HfSiO4 (I41/amd), B on Si's site next to P on Si's site, charge 0, atom: O with 1 P at 1.54 Å and 2 Hf at 2.22 to 2.32 Å, 1.5 Å from the defect
functional: HSE06 ΔSCF on r2SCAN geometries
remark: such values missed their lab check
core-level O 1s binding-energy shift (relative to the perfect crystal): 1.20 eV

a-HfO2/ML-MoS2, O atom (bonded to 3 Hf at 1.97 to 2.23 Å; 3.8 Å from the defect's centre; 4.2 Å into the amorphous HfO2 from the interface) at an O vacancy with added F (charge +1; 1.0 Å into the amorphous HfO2 from the interface) in a stack
functional: HSE06 ΔSCF on HSE06+D3(BJ) geometries
remark: atoms' shifts narrowly missed their lab check; one small model of the interface
core-level O 1s binding-energy shift (relative to the mean line inside the amorphous HfO2 without the defect): 0.38 eV

amorphous In-Zn oxide (In:Zn = 5:1), O atom (neighbours In at 2.09 Å (which has 5 O), In at 2.10 Å (5 O), In at 2.27 Å (6 O), In at 2.34 Å (5 O); 2.43 Å from the defect) at an O vacancy holding one H (charge -1; as H on metal; the missing O was bonded to 4 In; nearest metals In at 2.0 Å, In at 2.2 Å, In at 2.3 Å, In at 2.4 Å and Zn at 3.3 Å)
functional: LAK ΔSCF on r2SCAN geometries
remark: not checked against measurements; a learned potential made the glass; it may ionize in a larger cell; metals trap two of the electrons, and in HSE06 such forms are almost never as stable as charge +1; without the cell's charged background, about 0.2 eV higher per unit of positive charge
core-level O 1s binding-energy shift (relative to its element's mean in the defect-free film): 0.01 eV

amorphous In-Ga-Zn oxide (In:Ga:Zn = 5:1:6), O atom (neighbours Zn at 1.90 Å (which has 3 O), Zn at 1.97 Å (4 O), Zn at 2.04 Å (5 O), In at 2.48 Å (5 O); 2.96 Å from the defect) at interstitial H (charge -1; as H on metal; nearest metals Zn at 1.7 Å, In at 1.9 Å, Zn at 2.2 Å, Zn at 3.3 Å and Zn at 3.3 Å)
functional: HSE06 ΔSCF on r2SCAN geometries
remark: not checked against measurements; a learned potential made the glass; usually not the lowest form at this charge; without the cell's charged background, about 0.2 eV higher per unit of positive charge
core-level O 1s binding-energy shift (relative to its element's mean in the defect-free film): -0.25 eV

amorphous 2:3:1 indium-gallium-zinc oxide, O atom (neighbours Ga at 1.99 Å (which has 5 O), Ga at 2.04 Å (5 O), In at 2.13 Å (4 O), In at 2.20 Å (6 O); 2.48 Å from the defect) at interstitial H (charge -1; as H on metal; nearest metals Ga at 1.7 Å, In at 1.9 Å, Ga at 2.8 Å, Ga at 3.0 Å and Ga at 3.0 Å)
functional: LAK ΔSCF on r2SCAN geometries
remark: not checked against measurements; a learned potential made the glass; usually not the lowest form at this charge; without the cell's charged background, about 0.2 eV higher per unit of positive charge
core-level O 1s binding-energy shift (relative to its element's mean in the defect-free film): -0.28 eV

amorphous 1:1:2 indium-gallium-zinc oxide, hydroxyl's O at interstitial H (charge -1; with two electrons trapped on metals)
functional: LAK ΔSCF on r2SCAN geometries
remark: a learned potential made the glass; without the cell's charged background, about 0.2 eV higher per unit of positive charge; most sites may ionize in a larger cell; some sites aren't minima in HSE06; most sites include a lasting rearrangement of the glass; most sites are probably less stable than at charge +1
core-level O 1s binding-energy shift (relative to its element's mean in the defect-free film, mean over the 12 sites where it's bonded to 1 In and 2 Zn): 1.03 eV
core-level O 1s binding-energy shift (relative to its element's mean in the defect-free film, mean over the 4 sites where it's bonded to 3 Zn): 0.93 eV

a-InZnO (In:Zn = 2:1), O atom (neighbours In at 2.11 Å (which has 6 O), In at 2.11 Å (5 O), In at 2.20 Å (6 O)), defect-free, melt-quenched sample 4
functional: HSE06 ΔSCF on r2SCAN geometries
remark: not checked against measurements; a learned potential made the glass
core-level O 1s binding-energy shift (relative to its element's mean in the defect-free film): 0.04 eV

a-HfO2/ML-WSe2, O atom (bonded to 4 Hf at 2.05 to 2.76 Å; 4.0 Å from the defect's centre; 3.9 Å into the amorphous HfO2 from the other interface) at interstitial H (charge -1; 6.6 Å into the amorphous HfO2 from the interface) in a stack
functional: r2SCAN ΔSCF on HSE06+D3(BJ) geometries
remark: atoms' shifts narrowly missed their lab check; one small model of the interface; includes a wider rearrangement of the stack
core-level O 1s binding-energy shift (relative to the same atom without the defect): -0.08 eV

amorphous In-Ga-Zn oxide (In:Ga:Zn = 3:2:1), O atom (neighbours Ga at 1.90 Å (which has 4 O), Ga at 1.94 Å (3 O), Zn at 2.09 Å (4 O), In at 2.12 Å (6 O); 2.84 Å from the defect) at an O vacancy holding one H (charge -1; as H on metal; the missing O was bonded to 1 In, 1 Ga and 1 Zn; nearest metals In at 1.7 Å, Ga at 1.8 Å, Ga at 2.7 Å, Ga at 3.1 Å and In at 3.7 Å)
functional: HSE06 ΔSCF on r2SCAN geometries
remark: not checked against measurements; a learned potential made the glass; metals trap two of the electrons, and in HSE06 such forms are almost never as stable as charge +1; includes a lasting rearrangement of the glass; without the cell's charged background, about 0.2 eV higher per unit of positive charge
core-level O 1s binding-energy shift (relative to its element's mean in the defect-free film): 0.77 eV

monoclinic gallia, substitutional Be on the Ga site adjacent to substitutional C on the O site (Be_{Ga}–C_{O}), charge +3, on the Ga site with 6 O at 1.94 to 2.07 Å and the O site with 4 Ga at 1.87 to 2.07 Å, atom: O with 1 C at 1.30 Å and 1 Ga at 1.95 Å, 1.3 Å from the defect
functional: HSE06 ΔSCF on r2SCAN geometries
remark: such values missed their lab check
core-level O 1s binding-energy shift (relative to the same site in the perfect crystal): 2.97 eV
core-level O 1s binding-energy shift (relative to the mean over O's sites in the perfect crystal): 2.74 eV

amorphous HfO2 on amorphous In2O3, O atom (bonded to 2 Hf at 2.02 to 2.06 Å and 1 In at 2.04 Å; 3.1 Å from the defect's centre; 1.2 Å into the amorphous HfO2 from the interface) at interstitial H (charge +1; 1.0 Å into the amorphous In2O3 from the interface) in a stack
functional: PBEsol ΔSCF on HSE06 geometries
remark: atoms' shifts narrowly missed their lab check; one small model of the interface
core-level O 1s binding-energy shift (relative to the same atom without the defect): 0.36 eV
initial-state part of the O 1s shift (relative to the same atom without the defect): 0.31 eV
final-state (screening) part of the O 1s shift (relative to the same atom without the defect): 0.05 eV

all-amorphous HfO2-on-In3GaZn2O8 stack, O atom (bonded to 4 Hf at 2.07 to 2.78 Å; 4.7 Å from the defect's centre; 4.0 Å into the amorphous HfO2 from the interface) at an O vacancy (charge +2; 0.4 Å into the amorphous HfO2 from the interface) in a stack
functional: HSE06 ΔSCF
remark: atoms' shifts narrowly missed their lab check; one small model of the interface; includes a wider rearrangement of the stack; atoms move off their sites
core-level O 1s binding-energy shift (relative to the same atom without the defect): 0.68 eV